Simulation summary

With PBEsol on HSE06 geometries, we obtain for a Hf–Si defect pair (Hf$_{Al}$–Si$_{Al}$) in theta-Al$_2$O$_3$ (charge -1, spin 1/2, on the Al site with 4 O at a mean 1.77 Å and the Al site with 6 O at a mean 1.93 Å, about Cs symmetry, nucleus: Al with 4 O at 1.76 to 1.81 Å, 2.98 Å from the atom with the most spin, mean of 2 alike) a quadrupole coupling eQVzz/h of ²⁷Al of -5.45 MHz and a net spin on the atom (in its Voronoi cell) of 0.154 electrons.
With PBEsol on HSE06 geometries, we obtain for Hf on Al's site next to a vacancy of N in wurtzite AlN (space group P63mc) (charge 0, spin 1, about Cs symmetry, nucleus: Al with 4 N at 1.87 to 1.90 Å, 5.31 Å from the atom with the most spin, mean of 2 alike) a quadrupole coupling eQVzz/h of ²⁷Al of 1.85 MHz and a net spin on the atom (in its Voronoi cell) of 0.010 electrons.